formula; space group; case; theory; remark; average DOS within approximately ±0.2 eV of the Fermi level [states/eV per atom]
(10-11)-oriented Cr6Ge6Sc surface; P6/mmm, No. 191; thickness t = 11.5 Å; BEEF-vdW; doubtful: the cells may be in different spin or electronic states, so their differences needn't come from the stated change; 0.819